First-principles data

GeBiSbTe4 [#12]
functional: DFT (PBEsol)
remark: doubtful: the average over energy may be far from the value at the Fermi level itself, and can even change the other way
average DOS within approximately ±0.4 eV of the Fermi level: 0.441 states/eV per atom

W3TiSe4Te4 [#25]
functional: optB88-vdW
average DOS within approximately ±0.4 eV of the Fermi level: 0.325 states/eV per atom

Ag9InSn2 [#3]
functional: DFT (PBE)
average DOS within approximately ±0.4 eV of the Fermi level: 0.285 states/eV per atom

TiWTaC3 [C2]
functional: DFT (PBEsol)
average DOS within approximately ±0.4 eV of the Fermi level: 0.355 states/eV per atom

MnFe2Ni9 [#65]
functional: DFT (PBEsol)
average DOS within approximately ±0.4 eV of the Fermi level: 0.834 states/eV per atom
spin polarization near the Fermi level: -33.85 %
maximum local spin moment: 3.231 μB

Sb2PI [P3m1]
functional: r2SCAN+D3(BJ)
average DOS within approximately ±0.4 eV of the Fermi level: 0.406 states/eV per atom

TaMoSn2S8 [#25], +1% equibiaxial strain in (010), other strain components zero
functional: PBE+D3(BJ)
average DOS within approximately ±0.4 eV of the Fermi level: 0.401 states/eV per atom
elastic strain energy: 1.840 meV/atom
average in-plane stress (tensile positive): 1.502 GPa

Mo6SnS8 [R-3], +1.6% biaxial strain in the (10-10) plane
functional: GFN1-xTB (tight binding)
average DOS within approximately ±0.4 eV of the Fermi level: 0.599 states/eV per atom
elastic strain energy: 4.620 meV/atom
average in-plane stress (tensile positive): 2.497 GPa

Pd2TeSe3 [#7], under biaxial strain of -1.5% in the (001) plane
functional: r2SCAN+rVV10
average DOS within approximately ±0.4 eV of the Fermi level: 0.546 states/eV per atom

Ta6HfC7 [Immm]
functional: r2SCAN meta-GGA
average DOS within approximately ±0.4 eV of the Fermi level: 0.286 states/eV per atom

W2CuNiAl8 [#123]
functional: DFT (PBEsol)
average DOS within approximately ±0.4 eV of the Fermi level: 0.190 states/eV per atom

IrNi2GeSi2 [#25], at p = 4 GPa
functional: DFT (PBEsol)
average DOS within approximately ±0.4 eV of the Fermi level: 0.268 states/eV per atom

RbOs2S6 [#227]
functional: r2SCAN+rVV10
average DOS within approximately ±0.4 eV of the Fermi level: 0.843 states/eV per atom

HfZrMo4N6 [#149], under biaxial strain of -1% in the (0001) plane
functional: r2SCAN meta-GGA
average DOS within approximately ±0.4 eV of the Fermi level: 0.295 states/eV per atom
elastic strain energy: 4.163 meV/atom
average in-plane stress (tensile positive): -6.393 GPa

ZrTi2NbSi8 [Pmm2]
functional: WC
average DOS within approximately ±0.4 eV of the Fermi level: 0.362 states/eV per atom

Fe8Co7Ni [P4/mmm]
functional: DFT (PBE)
average DOS within approximately ±0.4 eV of the Fermi level: 0.806 states/eV per atom
spin polarization near the Fermi level: -60.54 %
maximum local spin moment: 2.821 μB

HfZrTi2Se8 [#25], under biaxial strain of +2% in the (001) plane
functional: DFT (PBEsol)
remark: doubtful: the average over energy may be far from the value at the Fermi level itself, and can even change the other way
average DOS within approximately ±0.4 eV of the Fermi level: 0.333 states/eV per atom

Td-WTe2, -1% uniaxial deformation along [010]
functional: vdW-DF-C09
average DOS within approximately ±0.4 eV of the Fermi level: 0.259 states/eV per atom

BaFe2S3 [#63]
functional: SCAN
average DOS within approximately ±0.4 eV of the Fermi level: 0.429 states/eV per atom

Cr2WAlN4 [#156]
functional: r2SCAN meta-GGA
remark: doubtful
average DOS within approximately ±0.4 eV of the Fermi level: 0.588 states/eV per atom

Ga3P2Sb [#10], with the lattice vectors of Ga3As2Sb
functional: DFT-LDA
average DOS within approximately ±0.4 eV of the Fermi level: 0.509 states/eV per atom

Sc2Ta2Al3GaSi4 [C2], -3% biaxial strain in the (001) plane
functional: DFT (PBE)
average DOS within approximately ±0.4 eV of the Fermi level: 0.649 states/eV per atom
elastic strain energy: 25.59 meV/atom
average in-plane stress (tensile positive): -8.616 GPa

Sn2Si4C5Ge [#6], +1% uniaxial deformation along [100]
functional: DFT (PBE)
average DOS within approximately ±0.4 eV of the Fermi level: 0.090 states/eV per atom
elastic strain energy: 1.095 meV/atom
uniaxial stress (tension positive): 2.574 GPa

WS3 [#191], at p = 4 GPa
functional: SCAN
average DOS within approximately ±0.4 eV of the Fermi level: 0.471 states/eV per atom

MoP [#194], at p = 10 GPa
functional: r2SCAN meta-GGA
average DOS within approximately ±0.4 eV of the Fermi level: 0.386 states/eV per atom

TaSiC2 [P3m1], P3m1 order with 12% unlike pairs
functional: DFT (PBE)
average DOS within approximately ±0.4 eV of the Fermi level: 0.225 states/eV per atom
energy difference ΔE with respect to the P3m1 arrangement having 25% dissimilar-atom pairs: -46.03 meV/atom

TiSnS2Se2 [Cm], -3.6% uniaxial strain along [100], other dimensions held
functional: DFT (PBE)
remark: doubtful: the average over energy may be far from the value at the Fermi level itself, and can even change the other way
average DOS within approximately ±0.4 eV of the Fermi level: 0.257 states/eV per atom

Sn [#71], at p = 1 GPa
functional: LDA (VWN)
average DOS within approximately ±0.4 eV of the Fermi level: 0.505 states/eV per atom

Ti2Mo2SeTe7 [P3m1], on the lattice of W2Mo2SeTe7
functional: rev-vdW-DF2
average DOS within approximately ±0.4 eV of the Fermi level: 0.571 states/eV per atom

BiSbS2 [#156]
functional: PBE+D3(BJ)
average DOS within approximately ±0.4 eV of the Fermi level: 0.120 states/eV per atom

Hf3Ti5Si8 [Pmm2], at 20 GPa
functional: r2SCAN meta-GGA
average DOS within approximately ±0.4 eV of the Fermi level: 0.431 states/eV per atom

CdSn3Cu2O6 [#99]
functional: r2SCAN+rVV10
average DOS within approximately ±0.4 eV of the Fermi level: 0.242 states/eV per atom
spin polarization near the Fermi level: -7.23 %